Computed values

We ran r2SCAN+D3 on Ge and found that its zone-center TO phonon frequency is 301 cm-1 and its ωLO(Γ) is 301 cm-1. As measured, Ge (Fd-3m) has a zone-centre TO phonon of 37.3 meV, or 301 cm⁻¹ (zone-centre optical phonon) and a zone-centre LO phonon of 9 THz (cubic). When chalcopyrite AgGaS2 (I-42d, No. 122) is calculated with LDA (remark: the highest polar mode's), the zone-center TO phonon frequency is 362 cm-1. We ran r2SCAN on delafossite LaCuO2 (R-3m, No. 166) (remark: the highest polar mode's) and found that its zone-center TO phonon frequency is 617 cm-1. When orthorhombic YFeO3 is calculated with BLYP (remark: the highest polar mode's), the zone-center TO phonon frequency is 502 cm-1.